DFT results

Compound	Symmetry	System	Method	COOH adsorption energy E_ads by machine-learned force field (MLFF-optimised geometry, not re-optimised with DFT) [eV]	HCOO adsorption energy E_ads by machine-learned force field (MLFF-optimised geometry, not re-optimised with DFT) [eV]	ΔE_ads(COOH) − ΔE_ads(HCOO) predicted by a machine-learning force field (MLFF) on a structure relaxed by the MLFF rather than DFT [eV]
Zr2Fe3Si	P63/mmc	(0001) surface, slab: large	learned potential, on a structure that it relaxed and DFT didn't	-2.19	-3.39	1.207